DFT results

PET-OMat-S (machine-learned potential) predicts that MgZrIrIn in F-43m (+1.5% uniaxial strain along [110]) has an E_strain of 1.770 meV/atom and an axial stress under uniaxial loading (tensile positive) of 2.063 GPa.
r²SCAN gives beta-barium hexafluorozirconate (ε_biax = -1.5% in the (001) plane) an E_strain of 2.649 meV/atom and an average in-plane normal stress (+ tensile, − compressive) of -1.839 GPa.
r²SCAN gives AlInZnS4 in I-4 (ε_biax = -3% in the (100) plane) an E_strain of 9.074 meV/atom and an average in-plane normal stress (+ tensile, − compressive) of -2.229 GPa.
AM05 gives SiGe in Fmmm (-1% biaxial strain in the (001) plane) an E_strain of 2.008 meV/atom and an average in-plane normal stress (+ tensile, − compressive) of -1.401 GPa.
bond-order (force field) predicts that ordered Cd0.5Zn0.5Te in Pmm2 (ε_biax = +2% in the (001) plane) has an E_strain of 4.158 meV/atom and an average in-plane normal stress (+ tensile, − compressive) of 1.077 GPa.
r²SCAN gives Y2Cs2S3Te in P3m1 (ε_biax = -1.5% in the (0001) plane) an E_strain of 3.838 meV/atom and an average in-plane normal stress (+ tensile, − compressive) of -1.332 GPa.
Stillinger-Weber (force field) gives CdZn3SSe2Te in P1 (+1.6% uniaxial deformation along [001]) an E_strain of 1.704 meV/atom and an axial stress under uniaxial loading (tensile positive) of 1.390 GPa.
GFN1-xTB (tight binding) predicts that SnSi7 in P-4m2 (-0.5% biaxial strain in the (001) plane) has an E_strain of 0.449 meV/atom and an average in-plane normal stress (+ tensile, − compressive) of -0.593 GPa.